First-principles data

Ti2C (I41/amd, No. 141) / GFN1-xTB (tight binding) / volume per atom 12.8 Å³ per atom
Suzuki phase MnNa6Cl8, neutral Na-site vacancy, 30-atom cell / r2SCAN+rVV10 / net magnetic moment of the simulation cell (spin only) 9 μB / largest atomic spin magnetic moment 4.050 μB
FeBiO2S (P4mm, No. 99), neutral Bi-on-Fe antisite defect, 30-atom cell / PBE / net magnetic moment of the simulation cell (spin only) 5 μB / largest atomic spin magnetic moment 3.378 μB
ferroelectric TaLiO3 (R3c, No. 161), (11-20) slab, 10.3 Å film / PW91 / calculated direct band gap 3.477 eV [experiment: bulk TaLiO3 (R3c): smallest direct gap = 4.9 eV (298 K)]
TiHf2CN2 (I4/mmm, No. 139), (001) slab, 6.9 Å film / r2SCAN+SOC / electronic density of states near the Fermi level (within about 0.2 eV) 0.291 states/eV per atom
AlInSc4N6 (Cm, No. 8), Cd dopant on a Sc site (site 4 of 4), 25% Cd / PBEsol / a 16.52 Å / lattice constant b 3.193 Å / c-axis lattice parameter 5.388 Å / average distance from the impurity site to the 6 nearest atoms 2.340 Å / volumetric strain based on volume per atom 2.710 %
TlCu2Te2 (I4/mmm, No. 139) / rSCAN / electronic density of states near the Fermi level (within about 0.4 eV) 0.337 states/eV per atom
ZrHfN2 (P4/mmm, No. 123) / AM05 / volume per atom 11.6 Å³ per atom